- ordered Sc0.5In0.5N (R-3m): PET-OMAD-S+D3(BJ) (machine-learned potential) bulk modulus 202 GPa
- Li4SrSe2I2 (P4/mmm): PBEsol bulk modulus 24 GPa